According to ωB97X-D3(BJ), gaseous ZrH4⁻ (doublet, anion of: zirconium tetrahydride) has a Zr Hirshfeld charge of 0.09 e, a Hirshfeld charge on each H atom of -0.27 e, a Zr Hirshfeld spin population of 0.93 and a Hirshfeld spin population per H atom of 0.02.

At the ωB97X-D3(BJ) level, gaseous ZrHF2⁻ (singlet, anion of: difluorohydridozirconium) shows a Zr Hirshfeld charge of -0.04 e, a H Hirshfeld charge of -0.26 e and a Hirshfeld charge on each F atom of -0.35 e.

According to ωB97X-D3(BJ), gaseous Zr(OMe)3 (name: trimethoxozirconium) has a Zr Hirshfeld charge of 0.67 e, a Hirshfeld charge per OMe ligand of -0.22 e, a Zr Hirshfeld spin population of 0.96 and a Hirshfeld spin population ρs of each OCH₃ ligand of 0.01.

According to ωB97X-D3(BJ), gaseous Zr(OtBu)2 (name: bis(tert-butoxo)zirconium) has a Zr Hirshfeld charge of 0.33 e and a Hirshfeld charge on each tert-butoxo ligand of -0.17 e.

At the ωB97X-D3(BJ) level, gaseous Zr(CH2Ph)Cl3⁺ (doublet, rearranged, cation of: (benzyl)trichlorozirconium) shows a Zr Hirshfeld charge of 0.58 e, a Hirshfeld charge on each Cl atom of -0.12 e, a Zr Hirshfeld spin population of 0.03 and a Hirshfeld spin population per Cl atom of 0.01.

According to ωB97X-D3(BJ), gaseous ZrFCl⁺ (doublet, cation of: chlorofluorozirconium) has a Zr Hirshfeld charge of 1.23 e, a F Hirshfeld charge of -0.18 e, a Cl Hirshfeld charge of -0.05 e, a Zr Hirshfeld spin population of 0.98, a F Hirshfeld spin population of 0.01 and a Cl Hirshfeld spin population of 0.02.

According to ωB97X-D3(BJ), gaseous ZrF4(py)⁺ (doublet, in loosely held pieces, cation of: tetrafluoro(pyridine)zirconium) has a Zr Hirshfeld charge of 1.08 e, a lowest Hirshfeld (stockholder) charge at any one fluorine centre of -0.27 e, a Hirshfeld charge of the most positive fluorine atom of -0.24 e, a Zr Hirshfeld spin population of 0.01 and a Hirshfeld spin population per F atom of 0.00.

According to ωB97X-D3(BJ), gaseous ZrCp(OH)3⁺ (doublet, cation of: (cyclopentadienyl)trihydroxozirconium) has a Zr Hirshfeld charge of 0.84 e, a Hirshfeld fragment charge of Cp of 0.60 e, a lowest net charge (Hirshfeld) on an individual hydroxido ligand of -0.15 e, a maximum Hirshfeld charge among the hydroxo ligands of -0.14 e, a Zr Hirshfeld spin population of 0.04 and a Hirshfeld spin population on the Cp ligand of 0.88.

At the ωB97X-D3(BJ) level, gaseous ZrCl3(O2CH) (name: trichloro(formato)zirconium) shows a Zr Hirshfeld charge of 0.69 e, a lowest Hirshfeld (stockholder) charge at any one chlorine centre of -0.19 e, a Hirshfeld charge of the most positive chlorine atom of -0.17 e and a Hirshfeld charge on the formato ligand of -0.17 e.

At the ωB97X-D3(BJ) level, gaseous Zr(SH)2⁺ (doublet, cation of: bis(sulfanyl)zirconium) shows a Zr Hirshfeld charge of 0.91 e, a least positive Hirshfeld charge on one sulfanyl ligand of 0.03 e, a most positive Hirshfeld charge on one sulfanyl ligand of 0.06 e, a Zr Hirshfeld spin population of 0.96, a lowest Hirshfeld spin population on one sulfanyl ligand of 0.00 and a highest Hirshfeld spin population on one sulfanyl ligand of 0.04.

According to ωB97X-D3(BJ), gaseous ZrCpH2 (name: (cyclopentadienyl)dihydridozirconium) has a Zr Hirshfeld charge of 0.45 e, a Hirshfeld fragment charge of Cp of 0.00 e, a charge from Hirshfeld population analysis on each terminal H bound to the central Zr of -0.22 e, a Zr Hirshfeld spin population of 0.88, a Hirshfeld spin population on the Cp ligand of 0.11 and a Hirshfeld spin on each terminal H bound directly to the central Zr of 0.

According to ωB97X-D3(BJ), gaseous ZrCl(OMe)2 (name: chlorodimethoxozirconium) has a Zr Hirshfeld charge of 0.66 e, a Cl Hirshfeld charge of -0.27 e, a Hirshfeld charge per OMe ligand of -0.20 e, a Zr Hirshfeld spin population of 0.95, a Cl Hirshfeld spin population of 0.02 and a Hirshfeld spin population ρs of each OCH₃ ligand of 0.01.